Relaxed structures from a DFT study of Ga on As's site near the interface of Al2O3 on In0.5Ga0.5As(110)

They can include metastable forms and reference structures, such as a clean host or a free molecule. Learned potentials proposed many of the starting structures, and made any amorphous part.

A periodic cell (Al60As53Ga31H4In24O90, charge -1, net moment 1 μB), relaxed in r2SCAN:
262
Lattice="11.849 0 0 0 12.4576 0 0.4713 -0.3127 30.4117" pbc="T T T"
As 1.667 4.129 0.119
As 1.637 8.234 0.168
As 7.364 8.268 0.175
As 1.643 12.439 0.295
As 7.822 4.15 0.434
Ga 3.106 6.194 0.47
Ga 9.077 1.907 0.647
Ga 8.9 6.462 0.664
Ga 8.94 10.035 0.727
Ga 2.781 2.099 0.835
Ga 2.752 10.299 0.784
As 7.732 12.286 0.794
H 8.54 12.301 2.076
In 0.243 4.129 2.337
In 0.292 8.221 2.427
In 6.127 4.167 2.502
As 10.454 6.199 2.545
In 6.068 8.213 2.465
In 0.187 12.357 2.487
As 10.504 2.03 2.617
As 4.469 2.117 2.601
As 4.444 6.165 2.565
As 10.461 10.242 2.629
As 4.414 10.259 2.585
In 5.855 12.397 2.697
Ga 9.024 2.014 4.643
As 1.709 4.114 4.557
As 7.684 4.101 4.612
Ga 3.142 6.15 4.649
Ga 9.057 6.181 4.628
As 1.756 8.214 4.608
As 7.652 8.235 4.574
As 1.746 12.393 4.613
Ga 3.081 2.05 4.678
Ga 3.087 10.301 4.679
Ga 9.015 10.307 4.651
As 7.624 12.395 4.659
In 0.146 -0.06 6.696
As 4.464 2.021 6.731
As 10.386 2.005 6.707
In 0.134 4.086 6.661
In 6.088 4.085 6.714
As 4.48 6.15 6.712
As 10.388 6.162 6.708
In 0.135 8.235 6.675
In 6.079 8.225 6.688
As 4.484 10.309 6.705
As 10.39 10.321 6.695
In 6.065 -0.056 6.772
As 1.735 -0.066 8.775
As 7.67 -0.064 8.829
Ga 3.089 2.022 8.806
Ga 9.04 2.007 8.807
As 1.714 4.087 8.757
As 7.673 4.078 8.801
Ga 3.092 6.155 8.762
Ga 9.038 6.158 8.804
As 1.727 8.235 8.754
As 7.676 8.233 8.767
Ga 3.098 10.309 8.758
Ga 9.034 10.317 8.771
As 4.475 6.146 10.798
As 4.489 10.304 10.783
As 10.393 10.309 10.82
In 6.049 -0.053 10.907
In 12 -0.067 10.878
As 4.45 2.011 10.876
As 10.389 2.006 10.879
In 6.071 4.072 10.893
In 12.005 4.068 10.884
As 10.402 6.148 10.875
In 6.069 8.218 10.85
In 12.003 8.232 10.867
Ga 8.951 10.332 12.835
As 1.776 -0.106 12.934
As 1.76 4.065 12.945
Ga 3.122 6.128 12.86
As 1.774 8.226 12.918
As 7.643 8.216 12.938
Ga 3.168 10.298 12.862
As 7.627 -0.043 12.982
Ga 3.134 1.991 12.998
Ga 9.01 2.008 12.969
As 7.635 4.09 12.999
Ga 9.022 6.156 12.958
As 10.297 10.286 14.846
In 11.891 -0.112 14.914
As 10.505 2.063 14.942
As 4.603 10.36 14.857
As 4.389 6.135 14.963
As 10.453 6.128 14.982
In 6.017 8.177 15.023
In 11.95 8.293 14.964
As 4.49 1.933 15.106
In 6.002 4.041 15.097
In 0.299 4.091 15.162
In 6.268 -0.034 15.269
Ga 2.636 6.494 16.728
Ga 3.065 10.304 16.742
As 1.693 -0.112 16.925
Ga 8.929 10.277 16.898
Ga 2.847 2.034 17.021
As 7.927 3.839 16.971
Ga 9.01 6.037 16.981
As 7.577 8.076 17.165
As 1.41 8.522 17.154
Ga 9.614 1.811 17.254
Ga 1.753 4.23 17.306
As 7.831 -0.007 17.413
H 4.056 10.422 17.973
H 7.164 3.959 18.275
O 3.769 6.744 18.258
O 10.324 10 18.282
O 10.902 2.851 18.43
O 9.925 5.549 18.881
O 10.465 0.509 19.024
O 3.473 1.344 18.998
O 4.968 4.049 19.138
Al 11.289 4.465 19.153
Al 3.719 5.258 19.222
Al 10.97 11.361 19.195
Al 2.126 0.127 19.299
Al 3.879 7.831 19.607
Al 7.025 8.442 19.614
O 5.169 9.019 19.614
Al 9.723 9.114 19.713
O 8.028 9.878 19.67
O 0.766 11.182 19.749
Al 11.18 1.833 19.947
O 8.747 7.676 19.905
Al 4.005 2.678 19.996
O 6.249 11.564 20.075
O 2.761 4.074 20.224
O 1.106 1.358 20.276
Al 8.953 6.037 20.268
Al 4.84 10.607 20.334
O 3.178 11.233 20.26
Al 6.203 4.028 20.405
O 0.666 5.684 20.443
O 2.283 8.336 20.356
O 5.937 2.312 20.459
O 7.304 5.4 20.534
O 4.446 6.432 20.521
Al 1.855 10.079 20.521
O 11.273 8.541 20.664
Al 6.287 0.678 20.758
O 10.863 3.591 20.752
O 10.048 10.749 20.758
Al 8.07 11.198 20.755
Al 0.768 7.386 20.902
O 8.022 0.52 21.113
O 6.665 7.931 21.394
Al 1.671 4.607 21.493
Al 5.874 6.316 21.592
O 10.66 1.182 21.684
O 3.536 2.176 21.712
Al 1.852 1.788 21.799
O 9.79 5.935 21.89
O 5.439 4.492 21.954
Al 11.16 9.956 21.963
O 5.22 0.413 22.088
O 4.962 10.182 22.117
Al 9.001 1.403 22.223
O 1.167 9.955 22.151
Al 10.174 4.202 22.26
O 7.738 10.472 22.39
O 1.111 3.199 22.524
Al 6.434 9.24 22.546
O 8.721 3.133 22.624
O 2.598 5.429 22.744
O 0.547 7.084 22.721
O 1.411 0.5 22.969
Al 4.813 1.984 23.003
Al 10.604 7.158 23.003
Al 11.463 0.422 23.053
O 5.159 6.603 23.174
O 10.398 8.887 23.176
Al 4.745 11.604 23.241
Al 4.304 5.027 23.346
O 11.022 11.244 23.298
O 8.916 0.434 23.712
O 11.105 4.386 23.737
Al 1.945 9.667 23.709
O 2.868 8.185 23.839
O 6.435 1.966 23.907
Al 1.94 6.623 23.922
Al 7.938 11.377 23.938
Al 7.579 3.302 24.114
O 4.268 3.423 24.076
O 3.188 10.898 24.138
O 4.085 0.74 24.181
O 6.12 8.734 24.188
O 6.241 11.683 24.201
Al 0.452 2.996 24.304
O 11.168 1.556 24.37
Al 4.504 7.653 24.413
Al 2.339 0.567 24.494
O 10.112 6.724 24.633
Al 10.698 10.039 24.593
O 6.925 4.761 24.667
O 3.58 6.034 24.928
O 0.68 9.684 24.912
O 2.048 2.239 24.973
O 8.842 10.271 24.958
Al 9.491 1.275 25.226
Al 5.992 0.674 25.273
Al 11.216 5.339 25.27
O 8.807 2.916 25.355
O 0.887 6.401 25.401
Al 3.682 2.786 25.596
O 12.078 3.843 25.868
Al 6.536 8.516 25.904
O 2.045 -0.199 26.05
O 7.703 0.471 25.971
Al 3.309 11.021 25.973
O 7.507 7.02 26.084
O 4.802 8.187 26.137
Al 9.258 7.038 26.162
Al 6.839 5.316 26.296
O 4.912 11.459 26.324
O 5.015 1.809 26.356
O 10.756 10.324 26.37
Al 3.768 5.612 26.653
O 2.982 3.988 26.757
O 10.177 5.649 26.768
O 2.505 9.71 26.833
Al 0.638 9.95 26.766
Al 8.967 10.104 26.785
O 10.076 1.409 26.879
O 7.12 9.823 26.934
O 5.361 5.442 27.09
Al 1.169 6.822 27.146
Al 8.97 3.049 27.154
Al 1.31 3.671 27.266
O 9.437 8.377 27.29
O 2.886 6.964 27.445
O 7.721 4.311 27.491
Al 3.72 8.569 27.533
O 12.135 8.281 27.583
Al 7.907 0.341 27.733
Al 5.74 10.735 27.706
Al 1.751 0.32 27.828
O 0.933 1.973 27.82
O 0.727 5.277 27.955
O 0.486 11.459 27.959
O 9.064 11.467 27.984
Al 4.958 1.22 28.097
Al 11.076 1.852 28.238
O 6.271 -0.121 28.312
O 3.385 0.575 28.252
O 8.03 1.991 28.279
O 10.393 3.503 28.313
Al 10.841 5.207 28.353
O 4.721 9.584 28.505
Al 10.653 8.256 28.623
Al 10.714 11.481 28.786
Al 6.947 3.325 28.866
O 5.425 2.576 29.049
O 10.506 6.607 29.353
O 10.695 0.708 29.502
O 10.582 9.814 29.49
H 4.651 5.893 29.737

A periodic cell (Al60As53Ga31H4In24O90, charge -2), relaxed in r2SCAN:
262
Lattice="11.849 0 0 0 12.4576 0 0.4713 -0.3127 30.4117" pbc="T T T"
As 7.329 8.476 0.14
As 1.73 4.324 0.191
As 1.616 8.37 0.167
Ga 9.312 2.461 0.395
As 7.58 4.342 0.414
As 1.832 0.252 0.55
Ga 3.132 6.383 0.528
As 7.902 0.107 0.619
Ga 8.742 6.566 0.564
Ga 8.915 10.274 0.579
Ga 2.765 10.398 0.795
Ga 3.045 2.434 0.875
H 8.773 0.294 1.841
In 0.24 4.257 2.367
In 0.21 8.333 2.383
In 6.062 8.355 2.432
In 6.038 0.018 2.474
In 0.077 0.128 2.524
In 6.09 4.334 2.546
As 10.371 6.302 2.452
As 10.443 10.395 2.531
As 10.413 2.252 2.634
As 4.426 6.329 2.638
As 4.435 10.421 2.584
As 4.592 2.19 2.697
As 7.653 8.331 4.546
As 1.704 0.025 4.611
As 7.636 0.017 4.587
Ga 9.021 2.11 4.643
As 1.721 4.2 4.57
As 7.675 4.198 4.622
Ga 9.046 6.267 4.572
As 1.701 8.31 4.569
Ga 3.051 10.393 4.646
Ga 9.024 10.403 4.575
Ga 3.072 2.112 4.668
Ga 3.101 6.264 4.674
In 0.109 4.112 6.633
In 6.061 8.265 6.641
In 11.95 8.274 6.633
In 0.113 -0.038 6.689
In 6.044 -0.043 6.663
As 4.443 2.039 6.724
As 10.362 2.033 6.715
In 6.047 4.122 6.674
As 4.452 6.196 6.729
As 10.366 6.193 6.672
As 4.442 10.335 6.691
As 10.356 10.349 6.666
As 1.679 4.058 8.739
Ga 8.996 6.13 8.746
As 1.685 8.203 8.72
Ga 3.054 10.272 8.746
Ga 8.99 10.292 8.728
Ga 3.046 1.987 8.772
Ga 8.991 1.973 8.756
As 7.63 4.049 8.764
Ga 3.056 6.13 8.761
As 7.632 8.208 8.75
As 1.695 12.355 8.777
As 7.615 12.36 8.761
As 4.394 1.921 10.841
As 10.343 1.908 10.815
In 6.001 3.985 10.819
In 11.952 3.989 10.844
As 4.42 6.065 10.815
As 10.34 6.062 10.835
In 6.024 8.134 10.833
In 11.946 8.141 10.804
As 4.415 10.199 10.803
As 10.341 10.219 10.795
In 5.97 12.297 10.804
In 11.957 12.29 10.873
Ga 8.904 1.819 12.816
Ga 8.905 10.195 12.809
Ga 3.077 1.869 12.949
As 1.686 3.93 12.925
As 7.561 3.928 12.919
Ga 3.077 5.99 12.882
Ga 8.917 6 12.879
As 1.699 8.069 12.868
As 7.574 8.079 12.948
Ga 3.088 10.132 12.89
As 1.737 12.221 12.941
As 7.518 12.223 12.897
As 10.427 1.8 14.752
In 11.811 8.023 14.831
As 10.299 10.133 14.805
As 10.322 5.885 14.902
As 4.504 1.769 15.008
In 5.938 3.933 15.005
As 4.262 5.965 15.044
As 4.415 10.035 14.981
In 11.947 12.151 14.996
In 12.029 3.866 15.114
In 5.996 7.953 15.081
In 6.064 12.119 15.114
Ga 8.863 1.5 16.524
Ga 2.717 9.793 16.784
As 7.868 3.754 16.91
Ga 2.416 6.095 16.865
Ga 9 10.168 16.872
Ga 3.01 1.786 16.985
Ga 9.062 5.962 17.021
As 1.816 12.09 16.987
As 1.029 8.076 17.127
As 7.617 7.986 17.217
Ga 1.613 3.739 17.263
As 7.554 12.135 17.307
H 7.07 3.563 18.171
H 3.55 9.404 18.166
O 3.622 6.681 18.257
O 10.354 10.22 18.323
O 12.128 3.38 18.696
O 10.006 5.577 18.871
O 10.71 0.8 18.987
O 3.609 1.361 18.971
O 5.127 4.142 19.163
Al 2.254 0.138 19.348
Al 11.043 11.598 19.255
Al 3.961 5.402 19.386
Al 3.919 8.04 19.365
Al 11.443 4.763 19.462
O 5.356 9.123 19.548
Al 7.136 8.524 19.689
Al 9.82 9.249 19.741
O 8.867 7.761 19.831
O 8.126 9.968 19.81
O 0.845 11.268 19.825
Al 11.481 2.049 19.931
Al 4.142 2.728 19.963
O 2.885 4.199 20.154
O 3.318 11.228 20.206
O 6.385 11.679 20.171
O 1.314 1.401 20.299
Al 9.017 6.128 20.26
O 2.332 8.423 20.309
O 6.025 2.345 20.432
O 0.755 5.78 20.449
O 4.63 6.699 20.424
Al 5.01 10.654 20.374
Al 6.322 4.065 20.488
O 7.413 5.445 20.525
Al 1.944 10.159 20.6
O 10.789 3.661 20.728
O 11.301 8.615 20.695
O 10.15 10.902 20.808
Al 0.854 7.525 20.934
Al 8.176 11.274 20.94
Al 6.381 0.757 20.959
O 8.129 0.599 21.222
Al 1.836 4.676 21.48
O 6.85 8.007 21.471
Al 5.935 6.451 21.61
O 10.764 1.28 21.716
O 3.67 2.327 21.706
Al 2.012 1.852 21.823
O 9.901 6.02 21.844
O 5.471 4.648 21.918
Al 11.212 10.044 22.025
O 5.112 0.394 22.076
O 5.111 10.119 22.082
O 1.187 9.928 22.181
Al 9.107 1.486 22.327
Al 10.234 4.285 22.282
O 1.225 3.284 22.447
O 7.832 10.637 22.587
O 8.853 3.236 22.67
O 2.712 5.527 22.713
O 0.615 7.146 22.713
Al 6.61 9.323 22.656
O 1.503 0.55 22.875
Al 11.597 0.481 23.027
Al 10.674 7.261 22.983
Al 4.885 1.996 23.054
Al 4.73 11.519 23.148
O 5.199 6.682 23.184
O 10.395 8.977 23.202
O 6.6 2.091 23.41
Al 4.411 5.067 23.406
O 11.123 11.326 23.372
O 11.247 4.426 23.69
O 3.117 11.104 23.703
Al 1.981 9.771 23.794
O 8.999 0.573 23.891
Al 2.008 6.684 23.923
O 2.913 8.266 23.907
Al 7.615 3.325 24.067
O 4.346 3.442 24.128
O 6.095 11.557 24.241
O 4.206 0.829 24.333
O 11.326 1.645 24.333
Al 0.632 3.029 24.272
O 6.206 8.731 24.25
Al 7.867 11.631 24.281
Al 2.448 0.322 24.406
Al 4.543 7.707 24.435
O 10.139 6.713 24.551
O 6.883 4.739 24.672
Al 10.727 10.141 24.663
O 2.102 2.119 24.878
O 3.624 6.038 24.92
O 0.613 9.554 24.911
O 8.93 10.398 25.067
Al 9.815 1.493 25.227
Al 11.282 5.335 25.232
O 8.796 2.931 25.374
O 0.942 6.383 25.373
Al 5.554 0.226 25.559
Al 3.668 2.653 25.566
O 12.142 3.829 25.836
O 1.829 11.992 25.781
Al 6.566 8.427 25.946
O 7.352 0.161 25.994
O 7.53 6.942 26.109
Al 9.278 7.017 26.065
O 4.874 8.063 26.182
Al 6.805 5.261 26.317
O 4.894 1.683 26.529
O 4.665 11.37 26.472
Al 3.752 5.516 26.626
O 10.882 10.476 26.572
O 2.956 3.902 26.722
O 10.231 5.692 26.693
Al 0.795 9.816 26.715
O 2.588 9.574 26.764
Al 8.89 10.097 26.83
O 10.004 1.429 26.96
O 7.069 9.763 26.969
Al 2.918 11.361 26.969
O 5.327 5.337 27.125
Al 1.187 6.743 27.134
O 9.467 8.394 27.148
Al 8.857 2.99 27.191
Al 1.284 3.617 27.296
O 7.616 4.245 27.52
O 2.896 6.864 27.452
O 12.134 8.187 27.525
Al 3.736 8.467 27.497
Al 7.765 0.252 27.73
Al 5.677 10.62 27.756
O 0.7 5.234 27.964
O 1.015 11.08 28.033
O 9.002 11.453 27.963
O 0.875 2.091 28.097
O 3.145 0.274 28.155
Al 4.771 1.066 28.222
O 7.807 1.926 28.216
O 10.263 3.568 28.2
Al 10.795 5.206 28.292
Al 10.891 11.211 28.3
O 6.128 -0.233 28.408
Al 10.94 1.879 28.517
Al 10.644 8.205 28.534
O 4.638 9.507 28.559
Al 1.35 0.324 28.717
Al 6.75 3.253 28.872
O 11.371 0.244 29.039
O 5.233 2.413 29.221
O 10.417 6.597 29.29
O 10.57 9.758 29.348
H 4.706 6.097 29.823

A periodic cell (Al60As53Ga31H4In24O90, charge +2), relaxed in HSE06:
262
Lattice="11.849 0 0 0 12.4576 0 0.4713 -0.3127 30.4117" pbc="T T T"
As 1.635 4.131 0.119
As 1.605 8.228 0.167
As 7.338 8.271 0.158
As 1.614 12.442 0.305
As 7.824 4.161 0.438
Ga 3.077 6.192 0.461
Ga 9.064 1.923 0.637
Ga 8.885 6.482 0.663
Ga 8.915 10.041 0.714
Ga 2.713 10.295 0.8
As 7.733 12.295 0.805
Ga 2.742 2.1 0.853
H 8.549 12.308 2.085
In 0.198 4.117 2.322
In 0.257 8.209 2.413
In 6.036 8.193 2.434
In 6.097 4.147 2.466
As 4.422 6.143 2.55
As 10.431 6.189 2.546
In 0.135 12.339 2.473
As 10.478 2.017 2.616
As 4.447 2.098 2.601
As 4.389 10.236 2.589
As 10.43 10.222 2.625
In 5.82 12.375 2.651
As 1.67 4.073 4.539
Ga 8.974 1.971 4.607
As 7.64 4.059 4.584
Ga 3.102 6.107 4.617
Ga 9.009 6.141 4.6
As 1.723 8.174 4.586
As 7.606 8.194 4.554
Ga 8.963 10.268 4.623
As 1.706 12.35 4.593
As 7.574 12.354 4.626
Ga 3.037 2.007 4.655
Ga 3.048 10.262 4.667
In 11.932 4.025 6.617
In 6.029 8.163 6.643
In 11.93 8.175 6.612
In 11.945 12.329 6.649
As 10.35 1.94 6.669
As 4.42 1.957 6.717
In 6.034 4.02 6.654
As 4.442 6.086 6.686
As 10.347 6.099 6.683
As 4.444 10.245 6.705
As 10.345 10.258 6.672
In 6.012 12.338 6.715
Ga 8.983 1.918 8.725
As 1.657 4.003 8.732
As 7.619 3.988 8.749
Ga 3.035 6.072 8.705
Ga 8.976 6.071 8.743
As 1.675 8.148 8.697
As 7.622 8.15 8.736
Ga 3.04 10.224 8.732
Ga 8.976 10.235 8.721
As 1.68 12.303 8.745
Ga 3.023 1.936 8.76
As 7.611 12.31 8.781
As 10.355 1.886 10.798
In 5.994 3.952 10.791
In 11.944 3.966 10.831
As 4.432 6.044 10.753
As 10.342 6.036 10.833
In 6.008 8.127 10.787
In 11.929 8.121 10.753
As 4.428 10.199 10.79
As 10.348 10.205 10.782
In 5.978 12.302 10.819
In 11.96 12.271 10.829
As 4.379 1.906 10.854
Ga 8.952 1.857 12.816
Ga 3.051 6.013 12.764
Ga 8.898 6.012 12.837
As 1.699 8.092 12.821
Ga 8.914 10.228 12.774
As 1.692 3.95 12.939
As 7.559 3.934 12.907
As 7.592 8.109 12.884
Ga 3.11 10.146 12.855
As 1.744 12.221 12.913
As 7.541 12.268 12.915
Ga 3.069 1.867 12.958
In 11.792 8.13 14.733
As 10.519 1.911 14.792
As 10.275 10.21 14.802
As 4.423 5.984 14.856
As 10.244 6.043 14.924
In 11.95 12.195 14.925
In 6.029 3.873 15.039
In 11.983 4.147 15.04
In 6.091 8.047 15.021
As 4.45 10.076 14.962
As 4.505 1.784 15.056
In 6.109 12.156 15.126
Ga 8.933 1.517 16.533
Ga 2.798 6.706 16.467
Ga 2.76 9.864 16.744
Ga 8.993 10.187 16.879
As 7.901 3.765 16.954
As 1.753 12.082 17.014
Ga 3.1 1.659 17.06
Ga 9.024 5.991 17.068
As 1.017 8.119 17.053
Ga 1.235 3.256 17.234
As 7.599 8.012 17.221
As 7.586 12.182 17.319
H 3.526 9.346 18.144
H 7.1 3.572 18.215
O 3.535 6.607 18.214
O 10.373 10.184 18.294
O 11.993 3.308 18.773
O 9.948 5.582 18.937
O 10.683 0.776 19.015
O 3.585 1.349 19.012
O 5.059 4.109 19.156
Al 11.018 11.57 19.232
Al 3.871 8.014 19.345
Al 2.204 0.117 19.394
Al 3.913 5.38 19.395
Al 11.33 4.716 19.551
O 5.277 9.127 19.583
Al 7.091 8.553 19.661
Al 9.8 9.253 19.724
O 8.098 9.99 19.676
O 0.806 11.244 19.817
O 8.834 7.79 19.886
Al 11.407 1.979 20.045
Al 4.08 2.731 20.012
O 2.809 4.19 20.131
O 6.312 11.649 20.138
O 3.257 11.213 20.212
Al 8.963 6.159 20.317
O 2.285 8.372 20.28
O 1.276 1.358 20.373
O 4.582 6.682 20.379
Al 4.934 10.649 20.423
O 5.989 2.377 20.509
Al 6.274 4.093 20.468
O 7.346 5.482 20.531
O 0.688 5.732 20.468
Al 1.897 10.104 20.541
O 11.335 8.641 20.655
O 10.678 3.632 20.811
O 10.108 10.87 20.771
Al 8.129 11.267 20.826
Al 6.336 0.744 20.865
Al 0.814 7.48 20.941
O 8.084 0.598 21.145
O 6.764 8.035 21.423
Al 1.785 4.65 21.509
Al 5.896 6.462 21.576
O 10.765 1.266 21.723
O 3.596 2.32 21.727
Al 1.945 1.838 21.901
O 5.415 4.657 21.898
O 9.826 6.016 21.913
Al 11.227 10.041 21.982
O 5.173 0.458 22.1
Al 9.09 1.477 22.24
O 1.241 9.977 22.173
O 5.017 10.224 22.167
Al 10.108 4.276 22.361
O 7.799 10.554 22.441
O 1.139 3.276 22.485
Al 6.511 9.317 22.614
O 8.703 3.182 22.68
O 2.676 5.515 22.722
O 0.592 7.121 22.718
O 1.466 0.559 23.034
Al 10.659 7.228 23.048
Al 11.517 0.484 23.106
Al 4.831 2.023 23.063
O 5.175 6.716 23.148
O 10.46 8.954 23.174
O 11.094 11.302 23.314
Al 4.757 11.647 23.291
Al 4.38 5.117 23.388
O 8.992 0.504 23.723
O 11.134 4.44 23.764
Al 1.989 9.724 23.76
O 6.442 1.984 23.927
Al 1.999 6.676 23.944
O 2.903 8.238 23.863
Al 7.98 11.477 24.011
O 4.313 3.493 24.079
O 4.097 0.788 24.212
Al 7.569 3.315 24.179
O 6.175 8.78 24.228
O 3.235 10.94 24.185
O 6.268 11.737 24.197
Al 0.479 3.065 24.341
O 11.215 1.626 24.404
Al 4.547 7.734 24.43
Al 2.363 0.644 24.569
Al 10.741 10.099 24.614
O 6.894 4.786 24.674
O 10.156 6.779 24.656
O 3.637 6.085 24.925
O 0.713 9.74 24.936
O 2.093 2.333 24.959
O 8.894 10.334 24.97
Al 9.531 1.339 25.25
Al 5.979 0.671 25.334
Al 11.264 5.398 25.307
O 8.823 2.965 25.384
O 0.936 6.453 25.407
Al 3.725 2.875 25.618
O 12.122 3.904 25.896
Al 6.576 8.546 25.946
O 7.736 0.48 25.953
Al 3.348 11.1 26.026
O 2.079 -0.13 26.1
O 7.545 7.049 26.089
Al 9.292 7.082 26.188
O 4.837 8.238 26.151
Al 6.862 5.357 26.309
O 4.968 11.552 26.319
O 5.024 1.863 26.373
O 10.791 10.369 26.385
Al 3.799 5.679 26.671
O 3.007 4.059 26.77
O 10.213 5.695 26.78
O 2.538 9.776 26.849
Al 0.666 10.004 26.794
Al 9.008 10.15 26.799
O 10.097 1.462 26.899
O 7.158 9.871 26.941
O 5.389 5.499 27.098
Al 8.999 3.103 27.183
Al 1.199 6.88 27.166
Al 1.344 3.726 27.314
O 9.465 8.423 27.3
O 2.915 7.03 27.443
O 7.744 4.359 27.499
Al 3.751 8.63 27.538
O 12.161 8.332 27.593
Al 7.95 0.388 27.726
Al 5.788 10.795 27.709
O 0.963 2.016 27.84
Al 1.779 0.358 27.904
O 0.755 5.339 27.971
O 0.505 11.501 27.981
O 9.095 11.515 27.988
Al 4.982 1.263 28.119
O 6.312 -0.065 28.308
O 3.427 0.58 28.29
Al 11.105 1.899 28.256
O 8.043 2.037 28.268
O 10.424 3.552 28.327
Al 10.872 5.257 28.37
O 4.753 9.655 28.487
Al 10.68 8.298 28.637
Al 10.733 11.522 28.806
Al 6.96 3.366 28.867
O 5.44 2.626 29.052
O 10.515 6.651 29.362
O 10.701 0.754 29.512
O 10.583 9.852 29.502
H 4.619 5.895 29.72
